AM05 gives Ta7Nb5Cr4 [P-43m] (remark: doubtful: it includes the strain energy of another functional's geometry) a ΔE_mix vs. Fm-3m Nb3Cr and Fm-3m Ta3Cr of -19.41 meV per atom.